ScTiIrGa in P4mm / DFT-r2SCAN / energy of formation: -0.8 eV per atom
tetragonal ordered Cs₀.₅Rb₀.₅SrBi in P4mm / r²SCAN+rVV10 / energy of formation: -0.9 eV per atom
tetragonal CrMnPt₆ in P4/mmm / DFT-r2SCAN / energy of formation: -0.4 eV per atom
HfMnPd14 in P4/mmm / DFT-r2SCAN / energy of formation: -0.3 eV per atom